Calculated properties

With r2SCAN+rVV10, we obtain for orthorhombic La2PdSiO6 (space group Pnma) a formation energy of -2.97 eV per atom.